Task: estimate the rev-vdW-DF2 result for ordered GeS$_{0.6}$Se$_{1.2}$Te$_{0.2}$ (P3m1).
Answer: density ρ 5.232 g/cm3, mean nearest-neighbor separation 2.563 Å, lattice parameter a 3.556 Å, unit cell dimension c 30.74 Å and mean Ge-site bond distance (CN = 6) 2.589 Å

Task: estimate the r²SCAN result for LaBiO$_{3}$ (P$\bar{3}$m1).
Answer: density ρ 8.283 g/cm3, mean nearest-neighbor separation 2.398 Å, lattice parameter a 3.905 Å, unit cell dimension c 12.02 Å and mean La-site bond distance (CN = 4) 2.379 Å

Q: What does r²SCAN give for AgSn (P4mm)?
A: The density ρ is 8.556 g/cm3, the mean nearest-neighbor separation is 2.969 Å, the lattice parameter a is 3.341 Å, the unit cell dimension c is 11.82 Å and the minimum Sn–neighbor distance d$_{min}$ is 2.986 Å.

Task: estimate the r²SCAN result for Sn$_{4}$CSi$_{3}$ (Amm2).
Answer: density ρ 4.881 g/cm3, mean nearest-neighbor separation 2.322 Å, lattice parameter a 4.070 Å, unit cell dimension b 8.229 Å, unit cell dimension c 11.60 Å and mean C-site bond distance (CN = 4) 2.316 Å

Q: What does r²SCAN give for Nb$_{5}$Fe (P4/mmm)?
A: The density ρ is 8.515 g/cm3, the mean nearest-neighbor separation is 2.780 Å, the lattice parameter a is 3.236 Å, the unit cell dimension c is 9.688 Å and the mean Fe-site bond distance (CN = 8) is 2.733 Å.

Q: What does GGA-PBEsol give for Mn6NiBi2 (P-62m) (remark: not the ground state)?
A: The density ρ is 9.162 g/cm3, the mean nearest-neighbor separation is 2.499 Å, the lattice parameter a is 6.987 Å, the unit cell dimension c is 3.456 Å and the mean distance between the Mn site and its first-shell neighbors is 2.891 Å.

Task: estimate the r²SCAN result for ordered CdSn$_{0.5}$Ge$_{0.5}$As$_{2}$ (Aem2).
Answer: density ρ 5.489 g/cm3, mean nearest-neighbor separation 2.521 Å, lattice parameter a 8.534 Å, unit cell dimension b 8.510 Å and unit cell dimension c 11.93 Å

Q: What does GGA-PBEsol give for Pd$_{5}$RhCo$_{10}$ (C222)?
A: The density ρ is 10.53 g/cm3, the mean nearest-neighbor separation is 2.531 Å, the lattice parameter a is 5.144 Å, the unit cell dimension b is 14.60 Å, the unit cell dimension c is 5.145 Å and the mean Pd-site bond distance (CN = 12) is 2.582 Å.

Q: What does GGA-PBEsol give for LiO2I (C2/c)?
A: The density ρ is 5.061 g/cm3, the mean nearest-neighbor separation is 1.989 Å, the lattice parameter a is 6.161 Å, the unit cell dimension b is 6.197 Å, the unit cell dimension c is 6.370 Å and the β angle of the conventional unit cell is 116.5 deg.

Task: estimate the rev-vdW-DF2 result for PbH4 (C2/c).
Answer: density ρ 4.452 g/cm3, mean nearest-neighbor separation 1.776 Å, lattice parameter a 8.980 Å, unit cell dimension b 4.544 Å, unit cell dimension c 8.846 Å and β angle of the conventional unit cell 119.2 deg

Task: estimate the r²SCAN result for IrCu$_{3}$Al$_{3}$ (R3m).
Answer: density ρ 8.099 g/cm3, mean nearest-neighbor separation 2.534 Å, lattice parameter a 2.766 Å, unit cell dimension c 43.05 Å and mean Ir-site bond distance (CN = 12) 2.677 Å

Q: What does r²SCAN give for V$_{2}$Cu$_{3}$Ni$_{3}$ (Pmmm)?
A: The density ρ is 8.234 g/cm3, the mean nearest-neighbor separation is 2.500 Å, the lattice parameter a is 3.389 Å, the unit cell dimension b is 3.682 Å, the unit cell dimension c is 7.573 Å and the mean Cu-site bond distance (CN = 12) is 2.567 Å.